Calculations on nitrogen replacing a dangling-bond germanium atom back-bonded to three germanium atoms close to the Ge(001)–Al2O3 interface (in the germanium, 0.3 Å away from interface 1 with Al2O3, top (001) face) with HSE06 (remark: one site in one model; shallow levels aren't counted) yield a stable charge with the Fermi level at the VBM of Ge of 0.00 e and a stable charge with the Fermi level at the CBM of Ge of -1 e.